vitreous Al2SiO5, reaction Si-O + HCl → Si-Cl + H-O of one molecule with one Si-O bond, at one 1.57 Å bond picked for a low transition state, with the attacked Si bonded to 4 O, and the leaving O to 1 Si and 1 Al at an angle of 134° to the bond
functional: rev-vdW-DF2 on r2SCAN+rVV10 geometries
remark: barely checked against measurements; a learned potential made the glass; other bonds change too; probably about 0.2 eV too low, to judge by coupled cluster on molecules; the search is unsure in glasses with a metal; the attacked bond doesn't fully break
barrier height from the molecule's lowest-energy configuration adjacent to the bond: 0.60 eV

a-Si:H (10% H, H12Si108 cell), reaction Si-H + HCl → Si-Cl + H2 of one molecule with one Si-H bond, at one 1.5 Å bond picked as typical, with the attacked Si bonded to H at 1.50, Si at 2.38, Si at 2.39 and Si at 2.41 Å, and the leaving H to 1 Si
functional: PBE0-D3(BJ) on r2SCAN+rVV10 geometries
remark: barely checked against measurements; a learned potential made the glass; probably about 0.2 eV too low, to judge by coupled cluster on molecules
barrier height from the molecule's lowest-energy configuration adjacent to the bond: 0.49 eV

AlN(10-10) surface with one terminal Al-F bond per top-layer Al and one terminal N-H bond per top-layer N, etch step *Al + *NH2 + HBr(g) → *Al-Br + NH3(g) (HBr turning NH2 into NH3; once the site has reacted with 1 HBr), 0.93 nm² cell
functional: rev-vdW-DF2//r2SCAN+rVV10
remark: not checked against measurements; a higher saddle may lie on the way; a lower path may exist; includes the relief of any strain from the step before; the reference surface relaxed to a lower form; the saddle covers only a later part of the step
activation barrier relative to the adsorbed reactants: 2.87 eV
saddle-point energy relative to the separated-reactant asymptote: 2.49 eV

Ge-terminated Si(001)-(2×1), clean apart from the reaction site, with Ge as the top atomic layer, reaction GeCl3* → GeCl2* + Cl* (decomposition of an adsorbed fragment; the group's Cl moves to a surface Ge atom that is two bonds from its site, and its Ge atom bonds to a surface Ge atom that is two bonds from its site) at the two atoms of one dimer (Ge-GeCl3 and Ge-Cl), 2.36 nm² cell
functional: HSE06-D3(BJ)//r2SCAN+rVV10
remark: r2SCAN+rVV10 missed its lab check on barriers; a state with two lone dangling bonds may have a lower, spin-polarized form; may be too high, as neighbouring dimers tilt alike at a saddle
barrier height: 0.71 eV
E_a,rev: 0.83 eV

NH2/NH-terminated β-Si3N4(0001) (6.0 NH2/nm², 6.0 NH/nm²), etch step (*N)2(*NH)SnF + HF(g) + H2O(g) → (*N)2SnF2···*NH2 + H2O(g) (HF adding across the Sn-N back bond (to *NH), with H2O as the proton's relay; Sn in place of the reacting Si atom), 1.50 nm² cell
functional: HSE06-D3(BJ)//r2SCAN+rVV10 with a CCSD(T) cluster correction
remark: r2SCAN+rVV10 missed its lab check on barriers; a lower path may exist
activation barrier relative to the adsorbed reactants: 1.44 eV

clean Ge(001)-2×1, reaction SbH3(g) → SbH2* + H* (dissociative adsorption; SbH2 goes to the Ge atom and H to the Sn atom) at neighbouring atoms of two dimers in one row (bare Ge and bare Sn), 2.56 nm² cell
functional: HSE06-D3(BJ)//r2SCAN+rVV10
remark: r2SCAN+rVV10 missed its lab check on barriers; a barrierless path may exist
activation barrier relative to the adsorbed state: 0.53 eV
ΔE_TS with reactants at infinite separation as reference: -0.48 eV
E_a,rev: 0.97 eV

Ru(10-10) with 1.1 Cl per nm² on its terrace, etch step *RuCl + *Cl → RuCl2(g) (the Ru is an adatom, and takes Cl from the terrace), 0.92 nm² cell
functional: RPBE//r2SCAN+rVV10
remark: not checked against measurements; its electronic state is in doubt; r2SCAN+rVV10's magnetism here may be an artefact; the saddle may be that of another motion
activation energy barrier: 0.41 eV
reverse activation barrier relative to the adsorbed products: 0.05 eV

diamond(100)-(2×1), with one H on each dimer atom, etch step H2O2(g) → H2O (near the surface, with no covalent bond to it) + O (on a further C and a further H), with the surface's C-H parted (the first reaction of H2O2 near the C-C back bond of (*C)2(*CH)CH), 1.01 nm² cell
functional: ωB97M-V//r2SCAN+rVV10
remark: r2SCAN+rVV10 missed its lab check on barriers; another bond may react more easily; its electronic state is in doubt
activation barrier relative to the adsorbed state: 2.26 eV
saddle-point energy relative to the separated reactants: 2.03 eV
reverse reaction barrier: 5.24 eV
overall energy barrier (largest energy rise from any state to any later state): 2.26 eV

Nb(110) with a terrace F coverage of 0.8 nm⁻², etch step *NbF4 + *F → NbF5(g) (the Nb is an adatom, and takes F from the terrace), 1.23 nm² cell
functional: RPBE//r2SCAN+rVV10
remark: not checked against measurements; a higher saddle may lie on the way
activation energy barrier: 0.88 eV

amorphous SiO2 with 4.1 F/nm², ligand transfer F* + HI → I* + HF, which hands I to a top Si atom (originally bonded to 3 O and 1 F), 1.45 nm² cell
functional: rev-vdW-DF2//r2SCAN+rVV10
remark: r2SCAN+rVV10 missed its lab check on barriers; one patch of a glass that a learned potential made; the surface is metastable, as it has a lower form
activation barrier relative to the adsorbed state: 1.82 eV
saddle-point energy relative to the separated reactants: 1.62 eV
reverse activation barrier relative to the adsorbed products: 1.03 eV
overall energy barrier, desorption included (largest energy rise from any state to any later state): 1.82 eV

vitreous LaAlO3, reaction Al-O + NH3 → Al-NH2 + H-O of one molecule with one Al-O bond, at one 1.81 Å bond picked as typical, with the attacked Al bonded to 4 O, and the leaving O to 2 Al and 2 La at angles of 94°, 97° and 158° to the bond
functional: PBE0-D3(BJ) on r2SCAN+rVV10 geometries
remark: barely checked against measurements; a learned potential made the glass; other bonds change too; probably about 0.2 eV too low, to judge by coupled cluster on molecules; the search is unsure in glasses with a metal; includes the molecule's move from another atom, where it may react more easily; the attacked bond doesn't fully break
barrier height from the molecule's lowest-energy configuration adjacent to the bond: 1.61 eV

hydroxylated monoclinic ZrO2(001), with 7.5 bridging OH per nm², reaction O-TiCl3* + H2O → O-TiCl2(OH)* + HCl (co-reactant's ligand exchange; following O-H* + TiCl4 → O-TiCl3* + HCl; the grafted Ti is bonded to two O and one OH of the surface), 1.07 nm² cell
functional: rev-vdW-DF2//r2SCAN+rVV10
remark: r2SCAN+rVV10 missed its lab check on barriers; a lower path may exist; the barrier may be largely the molecule's release from another site
energy barrier relative to the adsorbed reactants: 1.59 eV
saddle-point energy relative to the reactant asymptote: 0.45 eV
E_a,rev from an intermediate: 0.72 eV

bare m-HfO2(-111), reaction WF5* → WF4* + F* (further dissociation; following WF6 → WF5* + F*; the grafted W is bonded to two O of the surface), 1.31 nm² cell
functional: ωB97M-V//r2SCAN+rVV10
remark: not checked against measurements; the saddle may be that of another motion
barrier height: 0.39 eV
E_a,rev: 1.23 eV
overall activation energy, largest rise from any state to a later one: 0.39 eV

Ge(111), with one H on each top Ge atom, etch step (*Ge)GeHF2 → *GeF + GeHF(g) (GeHF leaving), 1.25 nm² cell
functional: HSE06-D3(BJ)//r2SCAN+rVV10 with a ωB97M-V cluster correction
remark: r2SCAN+rVV10 missed its lab check on barriers; the products lie above the transition state; the saddle covers only part of the step
ΔE‡: 1.44 eV
overall activation energy (maximum energy rise from any state to any later state, desorption included): 1.83 eV

Si(100)-(2×1):H, one H per surface dimer atom, reaction Si-H* + Sb(NMe2)3 → Si-Sb(NMe2)2* + HNMe2 (ligand exchange on a hydrogen-ended surface), 1.18 nm² cell
functional: ωB97M-V//r2SCAN+rVV10
remark: not checked against measurements
activation barrier relative to the adsorbed state: 0.77 eV
ΔE_TS with reactants at infinite separation as reference: -0.01 eV
E_a,rev (from adsorbed products): 0.49 eV

pristine (0001) facet of h-La2O3, etch step HBr(g) → Br (on 2 La) + H (on 1 O), with the surface's La-O formed (HBr splitting its H-Br bond, starting over La and O), 1.20 nm² cell
functional: r2SCAN+rVV10
remark: not checked against measurements; no saddle was found; the barrier from the intact adsorbed state is unknown
transition-state energy relative to the initial state of the path: 0.00 eV

bare Pt(111), reaction Pt(MeCp)Me3 → C9H15Pt* + H* (dissociative adsorption), 1.07 nm² cell
functional: RPBE//r2SCAN+rVV10
remark: r2SCAN+rVV10 missed its lab check on barriers; a more strongly bound state lies off this path; its electronic state is in doubt
activation barrier relative to the adsorbed state: 1.05 eV
overall activation energy, largest rise from any state to a later one: 1.34 eV

bare Co(0001), reaction AlMe3 → AlMe2* + Me* (dissociative adsorption), 0.84 nm² cell
functional: RPBE//r2SCAN+rVV10
remark: r2SCAN+rVV10 missed its lab check on barriers; a barrierless path may exist; other bonds change too
E_act, measured from the start of the reaction coordinate: 0.18 eV
ΔE_TS with reactants at infinite separation as reference: 0.13 eV
E_a,rev: 0.77 eV

otherwise adsorbate-free InP(110) surface, reaction AsHC(CH3)3* → AsH* + H* + CH2C(CH3)2(g) (β-hydride elimination; the group's β H atom goes to a surface P atom that is bonded to its site) at two bonded surface atoms (In-AsHC(CH3)3 and P-H), 1.47 nm² cell
functional: RPBE//r2SCAN+rVV10
remark: not checked against measurements; a lower path may exist
barrier height: 2.33 eV
E_a,rev (from adsorbed products): 0.80 eV

bare Al(111), reaction CCTBA → CO* + C11H10Co2O5* (dissociative adsorption), 1.10 nm² cell
functional: rev-vdW-DF2//r2SCAN+rVV10
remark: r2SCAN+rVV10 missed its lab check on barriers; a more strongly bound state lies off this path
activation barrier relative to the adsorbed state: 0.42 eV
overall activation energy, largest rise from any state to a later one: 0.42 eV

α-Al2O3(0001) slab with a fluorinated surface holding 15.3 F per nm², ligand transfer F* + SiCl4 → Cl* + SiFCl3, which hands Cl to a top Al atom (originally bonded to 3 O and 3 F; already with 2 Cl in place of as many F), 1.37 nm² cell
functional: r2SCAN+rVV10
remark: this method missed its lab check on barriers; a higher saddle may lie on the way; a lower path may exist; a surface atom is also pulled from its site
activation barrier relative to the adsorbed state: 2.76 eV
saddle-point energy relative to the separated reactants: 2.41 eV
reverse activation barrier relative to the adsorbed products: 1.11 eV
overall energy barrier, desorption included (largest energy rise from any state to any later state): 2.76 eV

clean (110) facet of GaAs, etch step (*As)2(*AsH)GaCl → the surface without it + GaCl(g) (GaCl leaving; once the site has reacted with 1 HCl), 1.35 nm² cell
functional: HSE06-D3(BJ)//r2SCAN+rVV10
remark: not checked against measurements; a spin crossing wasn't calculated; a structure isn't fully relaxed; it's only for a move to another site; its electronic state is in doubt; the saddle may be that of another motion
ΔE‡: 2.86 eV
E_a,rev (from adsorbed products): 1.05 eV

fivefold site of ScF3(100), ligand transfer F* + Zn(CH3)2 → CH3* + ZnF(CH3), which hands CH3 to a top Sc atom (originally bonded to 5 F), 1.62 nm² cell
functional: r2SCAN+rVV10
remark: this method missed its lab check on barriers; no saddle was found; the product has a lower form
activation barrier relative to the adsorbed state: 3.43 eV
overall energy barrier, desorption included (largest energy rise from any state to any later state): 3.43 eV

clean AlSb(110), reaction GaCl3(g) → GaCl2* + Cl* (dissociative adsorption; GaCl2 goes to the Sb atom and Cl to the Al atom) at two bonded surface atoms (bare Al and bare Sb), 1.61 nm² cell
functional: RPBE//r2SCAN+rVV10
remark: r2SCAN+rVV10 missed its lab check on barriers; the saddle may be that of another motion
activation barrier relative to the adsorbed state: 0.31 eV
ΔE_TS with reactants at infinite separation as reference: -1.07 eV